Sr3Ag2Sn4 (C2/m) | DFT (r2SCAN) | mean Sr Bader volume: 21.5 Å3 | mean Ag Bader volume: 29.5 Å3 | mean Sn Bader volume: 37.6 Å3